First-principles data

We ran DFT-HSE06 on a neutral vacant cesium site in Br2 Cs1 F1 Sn1 (P-1, triclinic) (30-atom cell, μ_i = μ_i(pure element)) and found that its defect formation energy is 4.14 eV.

We ran N12 on a neutral copper-on-tin antisite defect in Cu7 Sn1 (Fm-3m, cubic) (32-atom supercell, Sn-rich conditions) (remark: doubtful: it includes the strain energy of another functional's geometry) and found that its defect formation energy is 0.20 eV.

We ran r²SCAN+rVV10 on a neutral Pt vacancy (site 4 of 5) in VMoPt14 (P4/mmm) (32-atom cell, from the pure elements) (remark: doubtful: it includes the strain energy of another functional's geometry) and found that its defect formation energy is 1.50 eV.

We ran DFT-r2SCAN on a neutral vacant copper site in Cu1 Ga1 Pd6 (P4/mmm, tetragonal) (32-atom cell, μ_i = μ_i(pure element)) and found that its defect formation energy is 1.45 eV.

We ran SevenNet-l3i5 (machine-learned potential) on a neutral tantalum-on-titanium antisite defect in Si1 Ta1 Ti1 (P31m, trigonal) (27-atom cell, μ_i = μ_i(pure element)) and found that its defect formation energy is 0.41 eV.

We ran r²SCAN+D3(BJ) on a neutral vacant hafnium site (3-fold site) in Ga1 Hf4 N2 (P21/m, monoclinic) (28-atom cell, μ_i = μ_i(pure element)) (remark: doubtful: it includes the strain energy of another functional's geometry) and found that its defect formation energy is 2.41 eV.

When a neutral platinum interstitial in Pt4 Si4 Zr3 (Immm, orthorhombic) (33-atom cell, μ_i = μ_i(pure element)) is calculated with DFT-r2SCAN, the defect formation energy is 2.42 eV.

We ran DFT-HSE06 on a neutral Ti-on-Sb antisite in Ti5TaSb2 (P-4m2) (32-atom cell, from the pure elements) (remark: doubtful: it includes the strain energy of another functional's geometry) and found that its defect formation energy is 1.38 eV.

We ran DFT-PBEsol on a neutral N vacancy (site 4 of 4) in Sc2InN3 (Pmmm) (48-atom cell, from the pure elements) and found that its defect formation energy is 3.88 eV.

When a neutral vacant lanthanum site (next to 2 As, 3 S and 1 Se) in As2 La6 S3 Se1 (C2/m, monoclinic) (36-atom cell, μ_i = μ_i(pure element)) is calculated with DFT-r2SCAN, the defect formation energy is 3.15 eV.

When a neutral vacant titanium site (15-fold site) in Al1 O1 Ti3 (Cmcm, orthorhombic) (30-atom cell, μ_i = μ_i(pure element)) is calculated with DFT-r2SCAN, the defect formation energy is 2.31 eV.

When a neutral vacant aluminum site (site 2 of 2) in Al1 Ga2 P3 (Pm, monoclinic) (24-atom cell, μ_i = μ_i(pure element)) is calculated with mBEEF (remark: doubtful: it includes the strain energy of another functional's geometry), the defect formation energy is 5.42 eV.

We ran PET-OMat-S (machine-learned potential) on a neutral vacant tungsten site (site 2 of 3) in C6 Mo1 Si2 W3 (P3m1, trigonal) (48-atom cell, μ_i = μ_i(pure element)) and found that its defect formation energy is 2.44 eV.

We ran DFT-HSE06 on a neutral vacant rhodium site in Rh3 Ru1 (Pm-3m, cubic) (32-atom supercell, Rh-rich conditions) (remark: doubtful: it includes the strain energy of another functional's geometry) and found that its defect formation energy is 2.62 eV.

When a neutral vacant silicon site in Ca1 Si1 Sr1 (F-43m, cubic) (24-atom cell, μ_i = μ_i(pure element)) is calculated with DFT-PBEsol, the defect formation energy is 1.65 eV.

We ran MACE-MPA-0 (machine-learned potential) on a neutral scandium interstitial in Na1 O6 Pb2 Sc1 (R3, rhombohedral) (30-atom cell, μ_i = μ_i(pure element)) and found that its defect formation energy is -6.50 eV.